DFT results

With MACE-MPA-0 (machine-learned potential), we obtain for ZrSiC2 [P3m1] a Hill shear modulus of 28.33 GPa, a VRH-averaged elastic modulus E of 79.81 GPa, an elastic stiffness constant C11 of 205.1 GPa, an elastic stiffness constant C12 of 112.5 GPa, an elastic stiffness constant C13 of 109.1 GPa and an elastic stiffness constant C33 of 240.9 GPa.